Computed values

Formula & Space group & Functional & Result & experimental value \\
\hline
pseudowollastonite-type YSiO2N & C2/c & HSE06 & theoretical Eg^dir 5.78 eV; theoretical E_gap with SO coupling 5.77 eV & - \\
InGaAsP & R3m & HSE06 & theoretical Eg^dir 1.12 eV; theoretical E_gap with SO coupling 1.04 eV & - \\
Tl3FeO6 & R-3 & HSE06 & theoretical Eg^dir 1.40 eV; volumetric mass density 9.46 g/cm3; ΔE vs. competing phases 35 meV/atom & - \\
Mg3NiO4 & Pm-3m & r2SCANh & theoretical Eg^dir 4.71 eV; volumetric mass density 4.45 g/cm3; ΔE vs. competing phases -7 meV/atom & - \\
MgBeSi2N4 & I-4 & HSE06 & theoretical Eg^dir 4.83 eV & - \\
Al5P3Se3 & Pmm2 & HSE06 & theoretical Eg^dir 1.72 eV & - \\
half-Heusler ScPdBi & F-43m & r2SCAN & theoretical Eg^dir 0.55 eV & - \\
MnCO3 & P2/c & r2SCAN+U & theoretical Eg^dir 4.29 eV & - \\
monoclinic MoO2 & - & r2SCAN0 & theoretical Eg^dir 1.75 eV; volumetric mass density 6.49 g/cm3 & density 6.47 g/cm³ (298 K) \\
wurtzite-derived Zn3WN4 & - & HSE06 & theoretical Eg^dir 4.08 eV & - \\
CdPo & F-43m & HSE06 & theoretical Eg^dir 0.18 eV & - \\
MgInF5 & C2/c & HSE06 & theoretical Eg^dir 7.14 eV; theoretical E_gap with SO coupling 7.14 eV & - \\
Fe4Ti2O9 & P1 & HSE06 & theoretical Eg^dir 1.16 eV & - \\
TlCuMnS2 & I-4m2 & HSE06 & theoretical Eg^dir 2.14 eV & - \\
CuZn2AlTe4 & I-42m & HSE06 & theoretical Eg^dir 2.19 eV & - \\
Rb2LiAsO4 & Cmc21 & HSE06 & theoretical Eg^dir 5.71 eV & - \\